First-principles data

r2SCAN+rVV10 gives orthorhombic HgIn4Se3 (space group Pmn2_1, no. 31) a formation energy of -0.37 eV per atom.

DFT-r2SCAN gives trigonal Ba2H3I (space group P-3m1, no. 164) a formation energy of -1.06 eV per atom.

DFT-PBEsol gives Ba8Sr7NdBi8In8O48 (space group P1) a formation energy of -2.01 eV per atom.

DFT-r2SCAN predicts that Nb2InB (space group P63/mmc) has a formation energy of -0.47 eV per atom.

DFT-r2SCAN predicts that hexagonal TiAl2 (space group P6_3/mmc, no. 194) has a formation energy of -0.39 eV per atom.

DFT-r2SCAN gives orthorhombic Mg32Pt16ZnSn15 (space group Fmm2, no. 42) a formation energy of -0.60 eV per atom.

DFT-r2SCAN predicts that cubic Y3Au3Bi4 (space group I-43d, no. 220) has a formation energy of -0.75 eV per atom.

DFT-r2SCAN gives 1T-PdSe2 a formation energy of -0.31 eV per atom.

r2SCAN+U+rVV10 predicts that triclinic NiAsO3 (space group P1, no. 1) has a formation energy of -1.32 eV per atom.

r2SCAN+rVV10 predicts that monoclinic AgCdInS3 (space group Cm, no. 8) has a formation energy of -0.61 eV per atom.

r2SCAN+D4 gives tetragonal Cu2MoSe4 (space group I-42m, no. 121) a formation energy of -0.40 eV per atom.

DFT-r2SCAN predicts that tetragonal MoGe2 has a formation energy of -0.10 eV per atom.